DFT results

Cu at the Σ9 (221)[1-10] symmetric tilt grain boundary in fcc Ir (substituting for Ir, 1.13 solute atoms per nm²) was studied in PBEsol + Landauer transport (remark: the same calculation in r2SCAN missed its lab check on pure metals' clean boundaries; may not be converged), where its specific resistance added to the clean boundary's equals 0.015 fΩ m², its specific resistance equals 0.625 fΩ m², its mean electron reflection probability equals 55.2 % and its Landauer conductance per area equals 0.8840 ×10¹⁵ S/m².
Within PBEsol+SOC + Landauer transport, H at the Σ3 (111) symmetric tilt boundary about [1-10] in bcc W (interstitial solute, areal density 2.87 nm⁻²) (remark: the same calculation in r2SCAN missed its lab check on pure metals' clean boundaries; may not be converged) is found to have a specific resistance added to the clean boundary's of 0.050 fΩ m², a specific resistance of 1.50 fΩ m², a mean electron reflection probability of 54.2 % and a Landauer conductance per area of 0.3621 ×10¹⁵ S/m².